Calculations on a single Al adatom at a close-packed step of fcc Co(100) with transition-state theory on r2SCAN+rVV10 with RPBE's prefactor (remark: this method missed its lab check on barriers) yield a single-path hop rate of a step-attached adatom along the step foot at 25 °C of 6.1e+06 s⁻¹, a single-path hop rate of a step-attached adatom along the step foot at 100 °C of 9.2e+07 s⁻¹, a single-path hop rate of a step-attached adatom along the step foot at 250 °C of 2.1e+09 s⁻¹ and a single-path hop rate of a step-attached adatom along the step foot at 400 °C of 1.1e+10 s⁻¹.

Calculations on a single Sn adatom at a square-microfacet (A-type) step on the Cu(111) surface with transition-state theory on PBEsol with r2SCAN+rVV10's prefactor (remark: the same calculation in r2SCAN+rVV10 missed its lab check on barriers) yield a single-path hop rate of a step-attached adatom along the step foot at 25 °C of 2.3e+08 s⁻¹, a single-path hop rate of a step-attached adatom along the step foot at 100 °C of 1.4e+09 s⁻¹, a single-path hop rate of a step-attached adatom along the step foot at 250 °C of 1.1e+10 s⁻¹ and a single-path hop rate of a step-attached adatom along the step foot at 400 °C of 3.6e+10 s⁻¹.

Calculations on a single Mg adatom at a square-microfacet (A-type) step on the Re(0001) surface with transition-state theory on PBEsol with r2SCAN+rVV10's prefactor (remark: the same calculation in r2SCAN+rVV10 missed its lab check on barriers) yield a single-path hop rate of a step-attached adatom along the step foot at 25 °C of 1.7e+08 s⁻¹, a single-path hop rate of a step-attached adatom along the step foot at 100 °C of 1.4e+09 s⁻¹, a single-path hop rate of a step-attached adatom along the step foot at 250 °C of 1.4e+10 s⁻¹ and a single-path hop rate of a step-attached adatom along the step foot at 400 °C of 5.2e+10 s⁻¹.

With transition-state theory on PBEsol, we obtain for a single Al adatom at an A step (with a square microfacet) of Hf(0001) (remark: the same calculation in r2SCAN+rVV10 missed its lab check on barriers) a single-path hop rate of a step-attached adatom along the step foot at 25 °C of 3200 s⁻¹, a single-path hop rate of a step-attached adatom along the step foot at 100 °C of 230000 s⁻¹, a single-path hop rate of a step-attached adatom along the step foot at 250 °C of 3.1e+07 s⁻¹ and a single-path hop rate of a step-attached adatom along the step foot at 400 °C of 4.7e+08 s⁻¹.

With transition-state theory on RPBE, we obtain for a single Ag atom adsorbed at a close-packed step of Ni(100) (remark: the same calculation in r2SCAN+rVV10 missed its lab check on barriers) a single-path hop rate of a step-attached adatom along the step foot at 25 °C of 3.5e+09 s⁻¹, a single-path hop rate of a step-attached adatom along the step foot at 100 °C of 1.2e+10 s⁻¹ and a single-path hop rate of a step-attached adatom along the step foot at 250 °C of 5.3e+10 s⁻¹.

Calculations on a single Pd atom adsorbed at a close-packed step of V(110) with transition-state theory on PBEsol (remark: the same calculation in r2SCAN+rVV10 missed its lab check on barriers) yield a single-path hop rate of a step-attached adatom along the step foot at 25 °C of 1.3e+06 s⁻¹, a single-path hop rate of a step-attached adatom along the step foot at 100 °C of 2.3e+07 s⁻¹, a single-path hop rate of a step-attached adatom along the step foot at 250 °C of 6.1e+08 s⁻¹ and a single-path hop rate of a step-attached adatom along the step foot at 400 °C of 3.7e+09 s⁻¹.

With transition-state theory on r2SCAN+rVV10, we obtain for a single Mo atom adsorbed at a close-packed step of Au(100) (remark: this method missed its lab check on barriers; the adatom is metastable, as it's lower once it enters or rearranges the surface) a single-path hop rate of a step-attached adatom along the step foot at 25 °C of 74000 s⁻¹, a single-path hop rate of a step-attached adatom along the step foot at 100 °C of 2.6e+06 s⁻¹, a single-path hop rate of a step-attached adatom along the step foot at 250 °C of 1.5e+08 s⁻¹ and a single-path hop rate of a step-attached adatom along the step foot at 400 °C of 1.4e+09 s⁻¹.

With transition-state theory on r2SCAN+rVV10, we obtain for a single Bi atom adsorbed at a close-packed step of Ag(100) (remark: this method missed its lab check on barriers) a single-path hop rate of a step-attached adatom along the step foot at 25 °C of 7.9e+06 s⁻¹, a single-path hop rate of a step-attached adatom along the step foot at 100 °C of 9.2e+07 s⁻¹, a single-path hop rate of a step-attached adatom along the step foot at 250 °C of 1.5e+09 s⁻¹ and a single-path hop rate of a step-attached adatom along the step foot at 400 °C of 7.1e+09 s⁻¹.

With transition-state theory on PBEsol with r2SCAN+rVV10's prefactor, we obtain for a single Ir atom adsorbed at a close-packed step of W(110) (remark: the same calculation in r2SCAN+rVV10 missed its lab check on barriers) a single-path hop rate of a step-attached adatom along the step foot at 25 °C of 1.9 s⁻¹, a single-path hop rate of a step-attached adatom along the step foot at 100 °C of 500 s⁻¹, a single-path hop rate of a step-attached adatom along the step foot at 250 °C of 290000 s⁻¹ and a single-path hop rate of a step-attached adatom along the step foot at 400 °C of 9.8e+06 s⁻¹.

With transition-state theory on RPBE with r2SCAN+rVV10's prefactor, we obtain for a single Pd atom adsorbed at a close-packed step of Ir(100) (remark: the same calculation in r2SCAN+rVV10 missed its lab check on barriers) a single-path hop rate of a step-attached adatom along the step foot at 25 °C of 15000 s⁻¹, a single-path hop rate of a step-attached adatom along the step foot at 100 °C of 770000 s⁻¹, a single-path hop rate of a step-attached adatom along the step foot at 250 °C of 6.6e+07 s⁻¹ and a single-path hop rate of a step-attached adatom along the step foot at 400 °C of 7.9e+08 s⁻¹.

With transition-state theory on PBEsol, we obtain for Sb/Pd(111) (single adatom, B step, triangular microfacet) (remark: the same calculation in r2SCAN+rVV10 missed its lab check on barriers; the program warned about an electronic state) a single-path hop rate of a step-attached adatom along the step foot at 25 °C of 110 s⁻¹, a single-path hop rate of a step-attached adatom along the step foot at 100 °C of 13000 s⁻¹, a single-path hop rate of a step-attached adatom along the step foot at 250 °C of 2.8e+06 s⁻¹ and a single-path hop rate of a step-attached adatom along the step foot at 400 °C of 5.7e+07 s⁻¹.

With transition-state theory on RPBE with PBEsol's prefactor, we obtain for a single Pd adatom at an A step (with a square microfacet) of Pt(111) (remark: the same calculation in r2SCAN+rVV10 missed its lab check on barriers) a single-path hop rate of a step-attached adatom along the step foot at 25 °C of 1000 s⁻¹, a single-path hop rate of a step-attached adatom along the step foot at 100 °C of 88000 s⁻¹, a single-path hop rate of a step-attached adatom along the step foot at 250 °C of 1.4e+07 s⁻¹ and a single-path hop rate of a step-attached adatom along the step foot at 400 °C of 2.4e+08 s⁻¹.